[SevenNet-0 (machine-learned potential)] L10 PtFe in P4/mmm, (110) surface, 3.8 Å film: specific surface energy = 1.50 J m⁻²
[PBEsol] NbAl in P-6m2, (11-20) surface, 5.9 Å film (remark: doubtful: it includes the strain energy of another functional's geometry): specific surface energy = 1.96 J m⁻²
[PBEsol] CoNiSi4 in Pmmn, (100) surface, 7.5 Å film: specific surface energy = 1.77 J m⁻²
[PET-OMat-S (machine-learned potential)] 1T'-tantalum ditelluride, (010) face, 5.4-Å-thick slab: specific surface energy = 0.48 J m⁻²
[PET-OMat-S (machine-learned potential)] Ta2W2CN3 in Imm2, (100) face, 5.8-Å-thick slab: specific surface energy = 2.51 J m⁻²
[LDA] GeSi4C in Cm, (010) face, 5.4-Å-thick slab (remark: doubtful: it includes the strain energy of another functional's geometry): specific surface energy = 1.41 J m⁻²
[BLYP] ordered W0.5Mo0.5Si2 in Cmmm, (010) face, 15.6-Å-thick slab (remark: doubtful: it includes the strain energy of another functional's geometry): specific surface energy = 1.58 J m⁻²
[MACE-MPA-0 (machine-learned potential)] GeSiO4 in Cmmm, (100) surface, 15.3 Å film: specific surface energy = 1.13 J m⁻²
[PET-OMat-S (machine-learned potential)] Ta2VC3 in I4/mmm, (110) face, 6.5-Å-thick slab: specific surface energy = 1.20 J m⁻²
[PET-OMat-S+D3(BJ) (machine-learned potential)] Mg2SnZn3S3Se3 in P31m, (10-10) face, 18.1-Å-thick slab: specific surface energy = 0.40 J m⁻²
[PBE] Sc4InN5 in Immm, (010) surface, 9.1 Å film: specific surface energy = 1.04 J m⁻²
[PBE] HfTi3N2 in Amm2, (010) surface, 13.9 Å film (remark: doubtful: it includes the strain energy of another functional's geometry): specific surface energy = 2.16 J m⁻²